DFT results

| crystal | case | method | remark | 0 K thermochemical threshold energy [eV] |
|---|---|---|---|---|
| gas-phase dissociative ionization e⁻ + MnCp(NH2) → MnCp⁺ + NH2 + 2 e⁻ | - | r2SCAN-D4//ωB97X-D3(BJ) | not checked against measurements | 9.95 |
| TiH⁻ + O dissociation channel of electron attachment to an isolated Ti(O)H molecule | - | B2GP-PLYP-D3(BJ)//ωB97X-D3(BJ) | not checked against measurements | 6.54 |
| gas-phase dissociative ionization e⁻ + dmamp → (CH3)2NCH2C(O)CH3⁺ + CH3 + 2 e⁻ | parent molecule: 1-dimethylamino-2-methyl-2-propoxyl radical | PBE0-D3(BJ)//ωB97X-D3(BJ) | not checked against measurements | 7.76 |
| gas-phase ion-pair formation e⁻ + ZnEt2(OMe2) → ZnEt(OMe2)⁺ + C2H5⁻ + e⁻ | - | ωB97M-V//ωB97X-D3(BJ) | not checked against measurements | 8.28 |
| the gas-phase dissociative ionization e⁻ + SiMe(OH)3 → Si(OH)3 + CH3⁺ + 2 e⁻ | - | PBE0-D3(BJ)//ωB97X-D3(BJ) | not checked against measurements | 13.98 |
| gas-phase dissociative electron attachment e⁻ + Rh(OMe)3 → Rh(OMe)2⁻ (rearranged) + OCH3 | - | ωB97M-V//ωB97X-D3(BJ) | not checked against measurements; unsure, as CCSD(T) disagrees | 0.25 |
| gas-phase dissociative ionization e⁻ + SnEtCl → SnEt + Cl⁺ + 2 e⁻ | - | CCSD(T)//ωB97X-D3(BJ) | not checked against measurements | 16.86 |
| gas-phase dissociative ionization e⁻ + TaF5(NHMe2) → TaF4(NHMe2)⁺ + F + 2 e⁻ | - | ωB97M-V//ωB97X-D3(BJ) | not checked against measurements | 12.55 |